[DFT (r2SCAN)] Sc4Mo2Sn3C3 (space group C2/c), 119Sn Mössbauer effect: mean IS (vs. CaSnO3 or SnO2) = 2.11 mm/s
[DFT (r2SCAN)] Sc2Sn5 (space group Pmmn), 119Sn Mössbauer effect: mean IS (vs. CaSnO3 or SnO2) = 2.18 mm/s
[DFT (r2SCAN)] Zr10CuSn7 (space group P-31m), 119Sn Mössbauer spectrum: mean IS (vs. CaSnO3 or SnO2) = 1.72 mm/s
[DFT (r2SCAN)] Ba2Al2Sn5 (space group P4/mmm), 119Sn Mössbauer effect: mean IS (vs. CaSnO3 or SnO2) = 2.51 mm/s
[DFT (r2SCAN)] Ca5Cu2Sn5 (space group Immm), 119Sn Mössbauer effect: mean IS (vs. CaSnO3 or SnO2) = 1.99 mm/s
[DFT (r2SCAN)] Y3Cu2Sn4 (space group C2/m), 119Sn Mössbauer spectrum: mean IS (vs. CaSnO3 or SnO2) = 1.75 mm/s
[r²SCAN+rVV10] SrSn2Bi2 (space group P21/m), 119Sn Mössbauer spectrum: mean IS (vs. CaSnO3 or SnO2) = 2.64 mm/s
[DFT (r2SCAN)] In2GaSn3 (space group Cmmm), 119Sn Mössbauer effect: mean IS (vs. CaSnO3 or SnO2) = 2.82 mm/s
[DFT (r2SCAN)] Ta2CoIrSn2 (space group Pm), 119Sn Mössbauer effect: mean IS (vs. CaSnO3 or SnO2) = 1.34 mm/s
[DFT (r2SCAN)] Ba2MnPt3Sn4 (space group P-4m2), 119Sn Mössbauer effect: mean IS (vs. CaSnO3 or SnO2) = 1.82 mm/s
[r²SCAN+rVV10] CaSn2F6 (space group P-1), 119Sn Mössbauer spectrum: mean IS (vs. CaSnO3 or SnO2) = 3.22 mm/s
[DFT (r2SCAN)] La2Ir3AuSn4 (space group P-4m2), 119Sn Mössbauer effect: mean IS (vs. CaSnO3 or SnO2) = 1.57 mm/s
[r²SCAN+rVV10] Ca3Sn2S7 (space group Ima2), 119Sn Mössbauer effect: mean IS (vs. CaSnO3 or SnO2) = 1.30 mm/s
[DFT (r2SCAN)] SrGaSn3 (space group C2/m), 119Sn Mössbauer spectrum: mean IS (vs. CaSnO3 or SnO2) = 2.41 mm/s
[r²SCAN+rVV10] MgSn3Br2Cl6 (space group C2/m), 119Sn Mössbauer effect: mean IS (vs. CaSnO3 or SnO2) = 4.32 mm/s
[DFT (r2SCAN)] Ba2Au3Sn4Ge (space group P-4m2), 119Sn Mössbauer effect: mean IS (vs. CaSnO3 or SnO2) = 2.11 mm/s
[DFT (r2SCAN)] CePt2Sn2 (space group P4/nmm), 119Sn Mössbauer effect: mean IS (vs. CaSnO3 or SnO2) = 1.56 mm/s
[DFT (r2SCAN)] ordered Hf2.5Ti2.5Sn3 (space group Amm2), 119Sn Mössbauer effect: mean IS (vs. CaSnO3 or SnO2) = 1.62 mm/s
[DFT (r2SCAN)] Sc3Sn7 (space group Cmmm), 119Sn Mössbauer effect: mean IS (vs. CaSnO3 or SnO2) = 2.30 mm/s
[DFT (r2SCAN)] La2PdAu3Sn4 (space group P-4m2), 119Sn Mössbauer effect: mean IS (vs. CaSnO3 or SnO2) = 1.88 mm/s
[DFT (r2SCAN)] MnFe2Sn3 (space group Cmmm), 119Sn Mössbauer effect: mean IS (vs. CaSnO3 or SnO2) = 1.89 mm/s
[DFT (r2SCAN)] Sr3Pd4Sn7 (space group C2/m), 119Sn Mössbauer spectrum: mean IS (vs. CaSnO3 or SnO2) = 2.11 mm/s
[DFT (r2SCAN)] Pd7Sn3 (space group C2/m), 119Sn Mössbauer spectrum: mean IS (vs. CaSnO3 or SnO2) = 1.60 mm/s
[DFT (r2SCAN)] Mg8Ga3Sn3 (space group P-1), 119Sn Mössbauer effect: mean IS (vs. CaSnO3 or SnO2) = 2.29 mm/s
[DFT (r2SCAN)] Y2Pd3GaSn4 (space group P-4m2), 119Sn Mössbauer spectrum: mean IS (vs. CaSnO3 or SnO2) = 1.66 mm/s
[DFT (r2SCAN)] LaAg8Sn3 (space group P3m1), 119Sn Mössbauer effect: mean IS (vs. CaSnO3 or SnO2) = 2.64 mm/s
[DFT (r2SCAN)] Sr2RhPd3Sn4 (space group P-4m2), 119Sn Mössbauer effect: mean IS (vs. CaSnO3 or SnO2) = 1.83 mm/s
[DFT (r2SCAN)] Au5AlSn4 (space group P-1), 119Sn Mössbauer spectrum: mean IS (vs. CaSnO3 or SnO2) = 2.45 mm/s
[DFT (r2SCAN)] AgSn5As4 (space group I4/mmm), 119Sn Mössbauer effect: mean IS (vs. CaSnO3 or SnO2) = 2.57 mm/s
[DFT (r2SCAN)] La3InSn3 (space group C2/m), 119Sn Mössbauer effect: mean IS (vs. CaSnO3 or SnO2) = 2.00 mm/s
[DFT (r2SCAN)] Sr2Ir2InSn3 (space group Cm), 119Sn Mössbauer spectrum: mean IS (vs. CaSnO3 or SnO2) = 1.81 mm/s
[DFT (r2SCAN)] Ca3Pd4Sn4 (space group Immm), 119Sn Mössbauer effect: mean IS (vs. CaSnO3 or SnO2) = 1.88 mm/s